Y7PS5 (C2/m) | DFT (r2SCAN) | computed band gap: 0.00 eV
YSi3N5 (P2_12_12_1) | hybrid DFT (HSE06) | computed band gap: 5.14 eV
Ce2N2H (P-3m1) | hybrid DFT (HSE06) | computed band gap: 0.00 eV
Ca(HF)(AsF6)2 (P21/c) | DFT (r2SCAN) | computed band gap: 6.44 eV
barium chromate(VI) (P2_1/c) | hybrid DFT (HSE06) | computed band gap: 4.37 eV; vs experiment: BaCrO4 (Pnma): band gap 2.63 eV
Na4Tb3ScS8 (R-3m) | hybrid DFT (HSE06) (remark: 4f levels left out) | computed band gap: 2.98 eV
LaRh6GeAs3 (P-6m2) | DFT (r2SCAN) | computed band gap: 0.00 eV
Cu2HgO (I4_1/amd) | hybrid DFT (HSE06) | computed band gap: 1.60 eV
Ti3Ge2 (P4/mbm) | DFT (r2SCAN) | computed band gap: 0.00 eV
Ti5Si3B (P6_3/mcm) | DFT (r2SCAN) | computed band gap: 0.00 eV
NaEuS2 (R-3m) | hybrid DFT (HSE06) | computed band gap: 1.02 eV
Cu4SiP10 (R3m) | hybrid DFT (HSE06) | computed band gap: 0.00 eV
C8H9BrO2 (Pnma) | hybrid DFT (HSE06) | computed band gap: 4.54 eV
Ba(SH)I (P6_3mc) | hybrid DFT (HSE06) | computed band gap: 4.83 eV
CsCuAl2Br8 (P-3) | hybrid DFT (HSE06) | computed band gap: 3.92 eV
PaSeBr2 (P2_1/m) | hybrid DFT (HSE06) | computed band gap: 2.50 eV